Simulation summary

OH-terminated amorphous InGaZnO4 (6.9 OH nm⁻²), Cl atom (bonded to Al, and to Zn of the surface; accepting an H bond from O) of intact adsorbed AlMe2Cl, θ = 0.86 nm⁻² by r²SCAN ΔSCF on r²SCAN+rVV10 geometries (remark: its lab check passed, but had no case like this; one small patch, and a learned potential made the glass; the surface is metastable, as it has a lower form; a bond of the surface opens) → Cl 2p3/2 XPS peak position on a binding-energy scale zeroed at the adsorbate-free surface's vacuum level and calibrated with one measured line 204.10 eV
low-cristobalite SiO2 (101) facet terminated by single silanols at 4.9/nm², surface O atom (bonded to Si, and to Hf of the adsorbate; 0.1 Å above the adsorbate-free surface's top heavy atom) beside the adsorbed product of the step O-Hf(MeCp)2(OMe)* → O-HfH(MeCp)2* + H2C=O (earlier: Hf(MeCp)2Me(OMe) binds at O-H and loses Me as CH4), θ = 0.61 nm⁻² by r²SCAN on r²SCAN+rVV10 geometries (remark: the product may have lower forms) → ground-state QTAIM charge of O -1.45 e, Bader charge on core-ionised O, counting the hole's positive charge -0.83 e